Calculated properties

| Crystal | System | Method | Remark | Result |
|---|---|---|---|---|
| gas-phase reaction Ca(iPr-fmd)2 → Ca(iPr-fmd) + iPr-fmd | iPr-fmd: N,N'-diisopropylformamidinato | a collision-limit estimate on ωB97M-V//PBE0-D3(BJ) | not checked against measurements | common logarithm of an upper bound on the high-pressure-limit rate constant in s⁻¹ at 200 °C -29.0; common logarithm of an upper bound on the high-pressure-limit rate constant in s⁻¹ at 300 °C -20.3; common logarithm of an upper bound on the high-pressure-limit rate constant in s⁻¹ at 400 °C -14.1 |
| gas-phase reaction MoCl5(NiPr2) → MoCl5 + NiPr2 | - | a collision-limit estimate on CCSD(T)//PBE0-D3(BJ) | not checked against measurements | common logarithm of an upper bound on the high-pressure-limit rate constant in s⁻¹ at 200 °C 5.1; common logarithm of an upper bound on the high-pressure-limit rate constant in s⁻¹ at 300 °C 7.7; common logarithm of an upper bound on the high-pressure-limit rate constant in s⁻¹ at 400 °C 9.6 |
| the gas-phase reaction Fe(triaz)3 → Fe(triaz)2 + triaz | triaz: 1,3-diisopropyltriazenido | a collision-limit estimate on PBE0-D3(BJ) | not checked against measurements; the functionals disagree widely; a ground state's spin is unsure | common logarithm of an upper bound on the high-pressure-limit rate constant in s⁻¹ at 200 °C 8.3; common logarithm of an upper bound on the high-pressure-limit rate constant in s⁻¹ at 300 °C 11.3 |
| gas-phase reaction Pt(MeCp)2 → Pt(MeCp) + MeCp | - | a collision-limit estimate on CCSD(T)//PBE0-D3(BJ) | not checked against measurements | common logarithm of an upper bound on the high-pressure-limit rate constant in s⁻¹ at 200 °C -15.8; common logarithm of an upper bound on the high-pressure-limit rate constant in s⁻¹ at 300 °C -9.4; common logarithm of an upper bound on the high-pressure-limit rate constant in s⁻¹ at 400 °C -4.8 |
| the gas-phase reaction Si(OMe)3(dmp) → Si(OMe)3 + dmp | dmp: 3-dimethylaminopropyl | a collision-limit estimate on CCSD(T)//PBE0-D3(BJ) | not checked against measurements | common logarithm of an upper bound on the high-pressure-limit rate constant in s⁻¹ at 200 °C -22.2; common logarithm of an upper bound on the high-pressure-limit rate constant in s⁻¹ at 300 °C -14.5; common logarithm of an upper bound on the high-pressure-limit rate constant in s⁻¹ at 400 °C -9.2 |
| gas-phase reaction Fe(hfac)3 → Fe(hfac)2 + hfac | hfac: hexafluoroacetylacetonato | a collision-limit estimate on PBE0-D3(BJ) | not checked against measurements; a ground state's spin is unsure | common logarithm of an upper bound on the high-pressure-limit rate constant in s⁻¹ at 200 °C -3.0; common logarithm of an upper bound on the high-pressure-limit rate constant in s⁻¹ at 300 °C 1.2; common logarithm of an upper bound on the high-pressure-limit rate constant in s⁻¹ at 400 °C 4.2 |
| gas-phase reaction SbH2(nPr) → SbH2 + nPr | - | a collision-limit estimate on ωB97M(2)//PBE0-D3(BJ) | not checked against measurements | common logarithm of an upper bound on the high-pressure-limit rate constant in s⁻¹ at 200 °C -6.8; common logarithm of an upper bound on the high-pressure-limit rate constant in s⁻¹ at 300 °C -2.3; common logarithm of an upper bound on the high-pressure-limit rate constant in s⁻¹ at 400 °C 0.8 |
| gas-phase reaction Ta(O)Me3 → Ta(O)Me2 + Me | - | a collision-limit estimate on r2SCAN-D4//PBE0-D3(BJ) | not checked against measurements | common logarithm of an upper bound on the high-pressure-limit rate constant in s⁻¹ at 200 °C -17.2; common logarithm of an upper bound on the high-pressure-limit rate constant in s⁻¹ at 300 °C -11.0; common logarithm of an upper bound on the high-pressure-limit rate constant in s⁻¹ at 400 °C -6.6 |